Computed values

## monoclinic copper(I) gallium oxide (CuGaO2) (C2/m)
DFT-r2SCAN results
theoretical band gap: 1.27 eV
lab value: CuGaO2 (delafossite): optical gap 3.6 eV (direct absorption edge)

## rhombohedral In4SSe3Te2 (R3m)
HSE06+D3(BJ) results
theoretical band gap: 0.00 eV